Within r²SCAN, Mg31ZnO32 [P4/mmm] is found to have a ΔEf of -2.9 eV atom⁻¹. Within r²SCAN, normal spinel magnesium orthostannate is found to have a bulk modulus of 158 GPa. Sr₂LaO₃ [P3̄m1] was studied in r²SCAN, from the optical spectrum, where its free-carrier plasma energy equals 2.28 eV. MgCuGe [P4/nmm] was studied in r²SCAN, where its room-temperature resistivity equals 9 μΩ cm. BiIrS [P213] (temperature: 600, bands: hse06, carriers: holes, doping: 19) was studied in strained cells' levels (r²SCAN, without spin-orbit coupling), where its valence-band deformation potential equals 2.2 eV. The (010) surface of YTe3 [Cmcm] was studied in r²SCAN+rVV10, where its surface formation energy equals 0.2 J m⁻². Within r²SCAN with the coupling to phonons, CrRu₅B₁₂ [P6̄2m] (spin-orbit: if heavy) is found to have a r2SCAN electronic specific heat coefficient γ, including any spin-orbit correction of 10.18 mJ/(mol K²). Within r²SCAN, Si₂As₁₁ [P2/m] (gap: HSE06, wavelength: 589, thickness: 500) is found to have a calculated Kane energy at the minimum direct band gap of 0.38 eV. Within HSE06, ZnCrO4 [Cmcm] is found to have a calculated band gap Eg of 3.4 eV. A (001) slab of KCaAg₈Au₂ [Pmmm] (alternate slab termination) was studied in PBEsol, where its workfunction equals 2.8 eV. Within r²SCAN, MnBe2B2 [C2/m] is found to have a magnetization M of 0.0 Bohr magnetons per atom. Pb4Sn2TaAsO13 [Pc] was studied in r²SCAN, where its mean atomic volume equals 14 Å3/atom. Ba3Hf2TiS9 [P63/mmc] was studied in r²SCAN with the gap of HSE06, with independent particles, where its k_film(248 nm) equals 1.06 and its film n at 248 nm equals 2.00. Mg2OsTcO6 [R3] (double counting: following, bands: r2scan, kelvin: 600) was studied in r²SCAN+DMFT at 600 K, paramagnetic, with an assumed rate for phonons, where its DMFT resistivity at 600 K equals 234 μΩ cm and its S (DMFT, 600 K) equals 16 μV K⁻¹. LaNb3O6 [P6322] was studied in HSE06, where its ΔEf equals -2.9 eV atom⁻¹. Pb₃Bi₂Te₆ [Fddd] was studied in HSE06, where its calculated smallest valence-to-conduction band separation at the same k-point equals 0.88 eV.